Computed values

crystal & space group & system & theory & remark & surface energy [J m⁻²] & experiment \\
\hline
(010)-oriented SmAsTe surface & Pnma & 4.0 Å film & SevenNet-l3i5 (machine-learned potential) & - & 0.61 & - \\
RuO3 & P6322 & (11-20) surface, 7.1 Å film & MACE-MPA-0 (machine-learned potential) & - & -0.01 & - \\
LaIrSn3 & I4mm & (100) surface, 9.5 Å film & optPBE-vdW & doubtful: it includes the strain energy of another functional's geometry & 0.74 & - \\
(110)-oriented RuPt$_{8}$ surface & I4/mmm & 5.9 Å film & vdW-DF-cx & doubtful: it includes the strain energy of another functional's geometry & 2.39 & - \\
(101)-oriented CaCu$_{8}$As$_{4}$ surface & I4/m & 7.1 Å film & SevenNet-0 (machine-learned potential) & - & 0.64 & - \\
(001)-oriented LaZn$_{2}$In surface & Pmma & 7.7 Å film & r2SCAN & - & 0.64 & - \\
Cs2IrFCl5 & I4mm & (100) surface, 10.7 Å film & r2SCAN+D3(BJ) & - & 0.19 & - \\
Sc5Bi & Cmmm & (100) surface, 8.9 Å film & SevenNet-0 (machine-learned potential) & - & 0.82 & - \\
MoAs (molybdenum monoarsenide) & P$\bar{6}$m2 & (11$\bar{2}$0) surface, 6.6 Å film & rMS-RPBEl & doubtful: it includes the strain energy of another functional's geometry & 1.85 & - \\
Al & I4/mmm & (110) surface, 4.0 Å film & PBEsol & - & 1.16 & Al (fcc, Fm-3m): mean surface energy 1.169 J/m² (polycrystal, ultrasonic measurement) \\
Ba2IrAuGe & P4/nmm & (110) surface, 6.5 Å film & PBEsol & - & 0.63 & - \\
SrN (strontium mononitride) & C2/m & (001) surface, 19.9 Å film & PBEsol & - & 0.56 & - \\
(101)-oriented Ti$_{3}$WIr$_{2}$ surface & P4/mmm & 8.8 Å film & optPBE-vdW & doubtful: it includes the strain energy of another functional's geometry & 2.84 & - \\
(010)-oriented ScPtGaAl surface & Cmc2$_{1}$ & 9.7 Å film & MACE-MPA-0 (machine-learned potential) & - & 1.30 & - \\
(11$\bar{2}$0)-oriented Cd$_{2}$Zn$_{2}$S$_{3}$Se surface & R3m & 10.0 Å film & r2SCAN+D4 & - & 0.52 & - \\
Fe4Pd3Ni & C2/m & (010) surface, 6.8 Å film & HSE06 & doubtful: it includes the strain energy of another functional's geometry & 1.71 & - \\